Simulation summary

With r2SCAN ΔSCF on r2SCAN+rVV10 geometries, we obtain for a surface Ti atom (bonded to 5 O, and to N of the adsorbate; 1.5 Å below the adsorbate-free surface's top heavy atom) beside intact adsorbed SiMe2(NMe2)2 on hydroxylated anatase TiO2(001), with 4.7 terminal OH per nm² (coverage 0.78 per nm²) (remark: its lab check passed, but had no case like this; the real surface's full reconstruction is left out; at best metastable, as a reacted form is lower; less sure for a transition metal in a compound) a Ti 2p3/2 CLS in the initial-state approximation, relative to the substrate peak of -0.19 eV.